Relaxed structures from a DFT study of Al on Hf's site next to interstitial Cu in HfO2 (P21/c)

They can include metastable forms, forms that only their symmetry keeps from distorting, and reference structures, such as a clean host or a free molecule. Many lattices were held, and may come from another functional. Learned potentials proposed many of the starting structures, and made any amorphous part.

A supercell with the defect (1 Al, 1 Cu, 47 Hf and 96 O atoms, charge +3, net moment 1 μB), relaxed in HSE06:
145
Lattice="-4.2489 10.3633 -5.2169 4.2489 10.3633 5.2169 11.0918 -5.1816 -5.2374" pbc="T T T"
Hf 7.733 5.399 -8.936
O 6.176 6.548 -7.949
O 6.647 3.851 -7.724
O 6.628 9.093 -7.72
O 8.446 0.847 -6.981
O 8.465 6.028 -7.036
O 3.366 6.066 -7.032
O 8.422 11.21 -7.033
Hf 5.073 4.978 -6.758
Hf 5.101 10.081 -6.723
Hf 7.293 2.413 -6.345
Hf 7.314 7.545 -6.319
Hf 2.163 7.554 -6.3
O 9.035 -1.74 -6.053
O 9.059 3.394 -6.074
O 3.943 3.447 -6.026
O -1.213 8.607 -6.028
O 9.017 8.628 -6.036
O 3.876 8.706 -6.018
O 10.834 -3.916 -5.357
O 10.832 1.277 -5.402
O 10.875 6.422 -5.357
O 5.737 11.599 -5.393
O 5.826 1.249 -5.301
O 0.621 6.426 -5.349
O 5.741 6.431 -5.33
O 0.535 11.585 -5.288
O 10.832 11.616 -5.341
O 6.257 3.915 -5.096
O 1.091 9.097 -5.106
O 6.215 9.079 -5.114
Al 9.899 2.663 -4.602
O 2.913 12.066 -4.478
O 8.085 6.821 -4.448
O 2.938 6.903 -4.443
O -2.23 12.118 -4.397
O 8.035 12.088 -4.412
O 8.178 1.787 -4.308
Hf 9.772 -2.366 -4.163
Hf 9.777 7.982 -4.16
Hf 4.64 2.805 -4.135
Hf -0.483 7.981 -4.131
Hf 4.637 7.993 -4.127
Hf 4.662 13.12 -4.131
Hf -0.539 13.186 -4.085
Hf 9.77 13.171 -4.144
Hf 12.024 5.405 -3.777
Hf 6.819 0.142 -3.723
Hf 11.97 0.292 -3.73
Hf 1.752 5.397 -3.72
Hf 6.846 5.408 -3.725
Hf 1.734 10.561 -3.664
Hf 6.888 10.559 -3.699
Hf 11.98 10.571 -3.701
Hf 6.879 15.77 -3.689
O 3.481 14.65 -3.497
O 8.586 -0.828 -3.416
O 8.788 4.11 -3.417
O 3.49 4.32 -3.427
O -1.629 9.514 -3.425
O 3.466 9.491 -3.409
O 8.59 9.471 -3.423
O 8.59 14.685 -3.423
O 10.494 1.739 -2.891
O 5.313 11.697 -2.754
O 5.305 1.321 -2.683
Cu 8.289 2.56 -2.654
O 0.202 6.521 -2.741
O 5.337 6.505 -2.746
O 10.399 6.501 -2.747
O 0.179 11.712 -2.706
O 10.413 11.704 -2.722
O 5.307 16.894 -2.732
O 5.807 -1.302 -2.509
O 5.79 3.835 -2.494
O 0.681 3.852 -2.514
O 0.668 9.047 -2.47
O 5.779 9.023 -2.508
O 10.896 9.018 -2.514
O 0.643 14.226 -2.495
O 5.784 14.201 -2.513
O 11.149 4.051 -2.311
O 7.68 1.027 -1.884
O 7.639 6.007 -1.852
O 2.479 0.864 -1.802
O 12.683 6 -1.826
O 2.51 6.066 -1.838
O 7.619 11.219 -1.816
O 2.508 11.251 -1.822
O 2.501 16.406 -1.833
Hf 4.222 15.324 -1.552
Hf 4.164 -0.245 -1.523
Hf -0.893 4.966 -1.549
Hf 4.188 4.979 -1.538
Hf 9.386 5.086 -1.501
Hf 9.337 10.143 -1.547
Hf -0.909 10.151 -1.518
Hf 4.22 10.152 -1.531
Hf -0.911 15.337 -1.519
Hf 1.313 2.388 -1.093
Hf 11.597 2.369 -1.073
Hf 1.353 7.567 -1.106
Hf 6.443 7.557 -1.094
Hf 11.577 7.571 -1.103
Hf 6.454 12.74 -1.091
Hf 1.329 12.757 -1.096
Hf 1.31 17.905 -1.083
Hf 6.199 2.379 -0.982
O 8.156 3.378 -1.018
O 3.055 3.45 -0.808
O 13.293 3.453 -0.807
O 8.168 8.623 -0.824
O 3.045 8.662 -0.807
O 3.054 13.831 -0.828
O 4.885 6.426 -0.129
O 10.002 6.465 -0.115
O 4.89 11.621 -0.126
O 5.326 3.907 0.127
O 10.381 3.936 0.105
O 0.229 3.963 0.109
O 5.368 9.095 0.097
O 10.46 9.098 0.094
O 0.23 14.289 0.115
O 5.369 14.286 0.089
O 0.241 19.472 0.113
O 0.186 9.038 0.2
O 2.093 6.893 0.764
O 7.191 6.883 0.771
O 12.294 6.923 0.792
O 2.078 12.111 0.794
O 7.2 12.074 0.794
O 2.048 17.266 0.816
Hf 3.8 7.993 1.075
Hf 8.876 7.984 1.072
Hf 3.798 13.181 1.066
Hf 5.999 5.4 1.529
Hf 5.996 10.58 1.516
O 2.574 4.347 1.809
O 2.646 9.512 1.78
O 7.723 9.489 1.802
O 2.614 14.687 1.798
O 4.427 6.519 2.498
O 4.433 11.704 2.488
O 4.928 9.025 2.718
Hf 3.374 10.146 3.685
